Computed values

With RPBE, we obtain for a single Au adatom at an A step (with a square microfacet) of Re(0001) (remark: the same calculation in r2SCAN+rVV10 missed its lab check on barriers) a migration barrier on the upper terrace, by hopping of 0.161 eV, a barrier to adatom hopping along the ascending step edge, on the lower terrace side of 0.430 eV, a step-down diffusion barrier via the hopping mechanism, relative to the upper-edge site of 0.089 eV and an EES (hopping), descent saddle relative to terrace saddle of -0.195 eV.

Calculations on a single Nb adatom at an A step (with a square microfacet) of Ru(0001) with GGA-PBEsol (remark: the same calculation in r2SCAN+rVV10 missed its lab check on barriers) yield a migration barrier on the upper terrace, by hopping of 0.474 eV, a barrier to adatom hopping along the ascending step edge, on the lower terrace side of 0.907 eV, a step-down diffusion barrier via the hopping mechanism, relative to the upper-edge site of 0.946 eV, an EES (hopping), descent saddle relative to terrace saddle of 0.846 eV, an activation energy for step descent via the exchange mechanism, starting at the upper edge of 0.335 eV and an ESB for descent by exchange (descent transition state relative to terrace transition state) of 0.236 eV.

With GGA-PBEsol, we obtain for a single Zn adatom at a close-packed step of Mo(110) (remark: the same calculation in r2SCAN+rVV10 missed its lab check on barriers) a migration barrier on the upper terrace, by hopping of 0.251 eV, a barrier to adatom hopping along the ascending step edge, on the lower terrace side of 0.348 eV, a step-down diffusion barrier via the hopping mechanism, relative to the upper-edge site of 0.495 eV and an EES (hopping), descent saddle relative to terrace saddle of 0.320 eV.

With RPBE, we obtain for a single Ni adatom at an A step (with a square microfacet) of Au(111) (remark: the same calculation in r2SCAN+rVV10 missed its lab check on barriers) a migration barrier on the upper terrace, by hopping of 0.163 eV, a barrier to adatom hopping along the ascending step edge, on the lower terrace side of 0.620 eV, a step-down diffusion barrier via the hopping mechanism, relative to the upper-edge site of 0.444 eV, an EES (hopping), descent saddle relative to terrace saddle of 0.239 eV, an activation energy for step descent via the exchange mechanism, starting at the upper edge of 0.035 eV and an ESB for descent by exchange (descent transition state relative to terrace transition state) of -0.169 eV.

Calculations on a single Co adatom at a close-packed step on vicinal Ir(100) with r2SCAN+rVV10 (remark: this method missed its lab check on barriers) yield a migration barrier on the upper terrace, by hopping of 0.952 eV, a barrier to adatom hopping along the ascending step edge, on the lower terrace side of 0.748 eV, a step-down diffusion barrier via the hopping mechanism, relative to the upper-edge site of 1.174 eV, an EES (hopping), descent saddle relative to terrace saddle of 0.314 eV, an activation energy for step descent via the exchange mechanism, starting at the upper edge of 1.680 eV and an ESB for descent by exchange (descent transition state relative to terrace transition state) of 0.819 eV.

Calculations on a single Ni adatom at a close-packed step on vicinal Nb(110) with r2SCAN+rVV10 (remark: this method missed its lab check on barriers; the slab's magnetism may be an artefact) yield a migration barrier on the upper terrace, by hopping of 0.406 eV, a step-down diffusion barrier via the hopping mechanism, relative to the upper-edge site of 1.057 eV, an EES (hopping), descent saddle relative to terrace saddle of 0.786 eV, an activation energy for step descent via the exchange mechanism, starting at the upper edge of 0.408 eV and an ESB for descent by exchange (descent transition state relative to terrace transition state) of 0.137 eV.

Calculations on a single Nb adatom at a B step (with a triangular microfacet) of Rh(111) with RPBE (remark: the same calculation in r2SCAN+rVV10 missed its lab check on barriers; the adatom is metastable, as it's lower once it enters or rearranges the surface) yield a migration barrier on the upper terrace, by hopping of 0.358 eV, a barrier to adatom hopping along the ascending step edge, on the lower terrace side of 0.352 eV, a step-down diffusion barrier via the hopping mechanism, relative to the upper-edge site of 0.625 eV, an EES (hopping), descent saddle relative to terrace saddle of 0.824 eV, an activation energy for step descent via the exchange mechanism, starting at the upper edge of 0.027 eV and an ESB for descent by exchange (descent transition state relative to terrace transition state) of 0.226 eV.

With r2SCAN+rVV10, we obtain for one adsorbed nickel atom at a step with a triangular microfacet (B type) on the (111) surface of copper (remark: this method missed its lab check on barriers) a migration barrier on the upper terrace, by hopping of 0.053 eV, a barrier to adatom hopping along the ascending step edge, on the lower terrace side of 0.337 eV, a step-down diffusion barrier via the hopping mechanism, relative to the upper-edge site of 0.574 eV, an EES (hopping), descent saddle relative to terrace saddle of 0.515 eV, an activation energy for step descent via the exchange mechanism, starting at the upper edge of 0.150 eV and an ESB for descent by exchange (descent transition state relative to terrace transition state) of 0.091 eV.